Computed values

Ba3La3Ti4NbO18 (space group R3m); r2SCAN; conduction-band effective mass parallel to the ab plane 1.7 m_e
Cu2MgSe2 (space group R-3m); r2SCAN; convex hull distance ΔE_hull 71 meV atom⁻¹; crystal binding energy relative to isolated atoms 3.53 eV per atom; crystal density 5.71 g/cm3
ScHf4TaGe4 (space group P4/m); r2SCAN; magnetic moment 0.07 μB per atom
Ti4InGa5 (space group P4/m); r2SCAN; CIE L* 76; a* coordinate in CIELAB color space 0.00; yellowness (b*) 0.00; CIELAB chroma 0.00
LaMg2VN4 (space group Pmn21); HSE06; theoretical band gap E_g 3.50 eV
Li3PmTb2S6 (space group C2/m); r2SCAN; Pm 5d electron count per atom (filled states) 1.8; Tb 5d electron count per atom (filled states) 1.8; S 3p electron count per atom (filled states) 4.9; S 3p-band center vs. VBM (occupied states) -1.73 eV
LiAsF6·H2O (space group Imma); r2SCAN; hole effective mass along the a axis 3.0 m_e
MgNi2P2 (space group I4/mmm); r2SCAN; partial DOS of Ni 3d states at E_F per eV and Ni atom 0.54; partial DOS of P 3p states at E_F per eV and P atom 0.34